{"formula": "one Ag atom on suspended single-layer 1H-MoS2 with a vacancy cluster of one Mo plus three nearest-neighbour S atoms, cut from the top face", "case": "adsorption from the upper side, relaxed", "xc": "r2SCAN+rVV10", "atoms-in-molecules (AIM) charge on Ag [e]": 0.24, "Hirshfeld atomic spin moment, Ag [μB]": 0.02, "M_tot [μB]": 1, "r_min(Ag–S) [Å]": 2.51, "r_min(Ag–Mo) [Å]": 2.74}
{"formula": "one Ag atom on free-standing monolayer h-BN with a four-atom hole (one N and its three neighbours) whose 6 rim atoms each carry one H", "case": "where it lands", "xc": "r2SCAN+rVV10", "atoms-in-molecules (AIM) charge on Ag [e]": 0.02, "Hirshfeld atomic spin moment, Ag [μB]": 0.78, "M_tot [μB]": 1, "r_min(Ag–B) [Å]": 2.75}
{"formula": "tungsten disilicide", "sg": "I4/mmm", "case": "interstitial Ag", "xc": "r2SCAN meta-GGA", "partial charge on silver from Bader analysis [e]": -1.96, "magnetic moment on the Ag atom [μB]": 0.0, "trace of the relaxation volume tensor [Å^3]": 26.5, "shortest silver-silicon distance [Å]": 2.21, "shortest silver-tungsten distance [Å]": 2.65}